Computed values

Formula & Space group & System & Theory & Remark & Result & experimental value \\
\hline
Na-doped SnS (10^17.6 cm⁻³) grown at 250 °C with an anion share of 1 & - & - & HSE (33% exact exchange) defect energies in mass action & - & base-10 logarithm of the hole concentration per cm³ 17.83; dopant supersaturation -0.212 eV & - \\
Si: the Si(001) surface with 1 B, 1 P and 1 H added, and 1 Si removed, structure a29150 & - & - & PBEsol & - & ΔE vs. initial structure 0.12 eV & - \\
monoclinic InLu$_3$Te$_5$(0 0 1) surface & P2$_1$/m, no. 11 & another cut & r²SCAN+rVV10 & may be polar & γ$_{surf}$ 0.69 J/m2 & - \\
trigonal TiSi$_2$N$_4$ & P$\bar{3}$m1, no. 164 & - & r²SCAN+rVV10 & - & heat of formation -1.39 eV/atom & - \\
cubic Al$_4$Cu$_9$ & P$\bar{4}$3m, no. 215 & - & r²SCAN & - & density 7.04 g cm⁻³; energy above the lowest-energy combination of other phases -14 meV per atom; E$_{coh}$ per atom 4.03 eV/atom; total DOS at the Fermi energy 0.22 per eV per atom & density 6.65 g/cm³ (γ) \\
Cu: the Cu(111) surface with 1 Cu, 2 O and 1 S added, structure eb3f36 & - & - & r²SCAN & - & ΔE vs. initial structure -1.77 eV & - \\
trigonal LaLi$_3$P$_2$ & P$\bar{3}$m1, no. 164 & face: (0 0 1) & r²SCAN, with faces that a learned potential relaxed and DFT didn't & - & E$_f$ (5 nm NP, from slabs relaxed by MLIP, not DFT) -1.034 eV/atom & - \\
Ge: germanium with 4 O and 1 Sn added, and 1 Ge removed, structure 5d3322 & - & - & PBEsol & - & ΔE vs. initial structure -1.57 eV & - \\